First-principles data

- F2 N2 Zn1 (C2/m): r2SCAN+D3(BJ) calculated maximum gap around the Fermi energy 5.536 eV, calculated energy separation between the highest filled and lowest empty states 5.536 eV
- 4H-BaCrO3 (P63/mmc): DFT-r2SCAN (remark: not the ground state) lattice constant a 5.653 angstrom, lattice constant c 9.242 angstrom; vs experiment: a = 5.659, c = 9.359 Å (4H)
- Sc2CrH6 (Fm-3m), (111) surface, 11.2 Å film: DFT-PBEsol γ$_{surf}$ 1.10 J m-2
- In5Al2N3As4 (R3m): optB86b-vdW (remark: doubtful: it includes the strain energy of another functional's geometry) ΔE$_f$ -0.04 eV/atom